First-principles data

* Sr6MgW4O18 (P1): r²SCAN+U elastic tensor component C24 -9.4 GPa, elastic tensor component C25 -3.6 GPa, elastic tensor component C26 7.9 GPa, elastic tensor component C34 -3.8 GPa, elastic tensor component C35 -2.9 GPa, elastic tensor component C36 6.1 GPa